- SrMnGe2O6 (space group C2/c, monoclinic): r²SCAN+U C44 49.4 GPa, C55 44.8 GPa, C66 57.2 GPa, C15 10.3 GPa, C25 5.5 GPa, C35 10.9 GPa
- Ba4OSe3 (space group Pmm2): r²SCAN+rVV10 electron effective mass me* along the a direction 0.32 m_0, electron m* (∥ b) 0.36 m_0, electron effective mass me* along the c direction 1.4 m_0
- CsBa2YI8 (space group P2/m, monoclinic): r²SCAN+rVV10 magnitude of e²qQ/h at the Ba site 31.5 MHz, max. NQR freq. (Ba) 16.0 MHz, Vzz(Y) 3.14 ×10²¹ V/m², EFG asymmetry parameter η at the Y site 0.37
- NiIrSn4 (space group P4/mmm): r2SCAN number of 5p electrons per tin atom in filled states 2.6, barycentre of the filled part of the Sn 5p band referenced to the Fermi energy -3.96 eV
- C4H10O6Zn (space group C2/c, monoclinic): r²SCAN+rVV10 shifted to the HSE06 gap E_onset (direct absorption, α = 1/μm) 7.17 eV, theoretical absorption threshold measured from the band-gap energy 0.17 eV, E_onset (direct absorption, α = 10/μm) 7.82 eV, linear absorption coefficient (direct transitions, 589 nm) 0.00 per μm, ideal solar cell efficiency for a 0.5 μm thick absorber with direct absorption only 0.0 %
- Na2HfSi4O11 (space group C2/c, monoclinic): r2SCAN E_hull 0.0 meV per atom, E_coh per atom 6.28 eV atom⁻¹, density ρ 3.63 g cm⁻³, SOC-corrected formation energy -3.030 eV atom⁻¹
- LiSbF6 (space group R-3): r2SCAN number of 5s electrons per antimony atom in filled states 0.6, VBM-referenced center of mass of the occupied Sb 5s partial DOS -6.53 eV, number of 5p electrons per antimony atom in filled states 0.8, VBM-referenced center of mass of the occupied Sb 5p partial DOS -3.40 eV, number of 2p electrons per fluorine atom in filled states 5.6, VBM-referenced center of mass of the occupied F 2p partial DOS -1.23 eV
- ScVMn4 (space group R3m, rhombohedral): r2SCAN magnetic moment per atom 0.65 μB/atom
- ZnSiO3 (space group Ibam, orthorhombic): r2SCAN bulk modulus 32.3 GPa; vs observed: ZnSiO3 (ilmenite): bulk modulus 216 GPa (K' assumed 4, static compression XRD)
- K4Ag2AsP (space group Amm2, orthorhombic): r²SCAN+rVV10 electron effective mass me* along the a direction 0.20 m_0, electron m* (∥ b) 0.71 m_0, electron effective mass me* along the c direction 1.1 m_0
- Ca2HfMoO6 (space group P21/c): r²SCAN+U bulk elastic modulus 174 GPa
- YMg2Zn (space group F-43m, cubic): r2SCAN density of electronic states at εF 0.39 per eV per atom